Calculated properties

With r2SCAN+rVV10, we obtain for LuY$_{5}$ZrN$_{6}$F$_{2}$ [R3m] a magnetic moment per atom of 0.0 μB per atom.
Calculations on BaSrPdTiO$_{6}$ [F$\bar{4}$3m] with r2SCAN+rVV10 yield a G-modulus of 105 GPa and a Young's modulus of 264 GPa.
Calculations on Ac$_{2}$NiO$_{4}$ [I4/mmm] (ion: O, by: vacancy, directions: 3) with a search for hops corrected in HSE06 (with a learned potential, which alone relaxed some or all structures) (remark: here with no correction for the supercell's size) yield an O vacancy migration barrier for 3D diffusion (HSE06) of 0.93 eV.
With r2SCAN, we obtain for KSb(PO$_{4}$)$_{2}$ [R$\bar{3}$] a calculated minimum direct band gap of 4.24 eV.
With r2SCAN+rVV10, we obtain for Rb$_{15}$Ga(BF$_{4}$)Br$_{9}$Cl$_{6}$ [R3m] an incompressibility of 16 GPa.
Calculations on SD-Li$_{2}$PO$_{2}$N with r2SCAN yield a G-modulus of 64 GPa and a Young's modulus of 156 GPa.
Calculations on RbCuSe [Pnma] with PBEsol yield a V/N of 27 Å3/atom.
With HSE06 with spin-orbit coupling where it matters, over all directions, we obtain for Ga$_{2}$Si$_{2}$O$_{7}$ [C2/c] (carriers: electrons) a conduction-band effective mass of 0.41 m₀.
Calculations on the (010) face of Mo$_{3}$NiPt$_{2}$ [P2$_{1}$/m] (nonmagnetic calculation) with r2SCAN yield a surface energy σ of 2.5 J/m^2.
With r2SCAN+rVV10, we obtain for the (010) surface of BSI [Pca21] an E$_{vac}$ − E$_{VBM}$ of 5.6 eV.
With r2SCAN, we obtain for the (01-12) surface of HfTaN3 [R3c] a surface energy σ of 1.8 J/m^2.
Calculations on the (001) surface of Ta3Ru12Ga10Ge [Amm2] with RPBE (remark: on the GaGe side of (001), next to Ga and Ge) yield an E$_{a}$(H$_{2}$(g) dissociative adsorption, RPBE) of 0.48 eV, an E$_{TS}$ for H$_{2}$ dissociation in RPBE of 0.48 eV and a final-state energy E$_{FS}$ for H$_{2}$ dissociation (adjacent fragments, RPBE) of -0.38 eV.
Calculations on the (110) face of Sc$_{2}$CoGa [P4/mmm] with r2SCAN yield a work function of 3.9 eV.
Calculations on Na$_{3}$Co$_{7}$O$_{14}$ [Cm] with r2SCAN+U+rVV10 yield a calculated bandgap of 1.5 eV.
With HSE06, as a correction to r2SCAN+rVV10, we obtain for the (001) face of Cs$_{3}$Mg$_{2}$ZnAs$_{3}$ [C2/m] an E$_{vac}$ − E$_{VBM}$ (HSE06) of 1.46 eV and an electron affinity (EA) from the HSE06 hybrid functional of -0.01 eV.
Calculations on Mg$_{18}$Ni$_{8}$ZnGaSb$_{8}$Te$_{12}$ [Pm] with r2SCAN yield a V/N of 22 Å3/atom.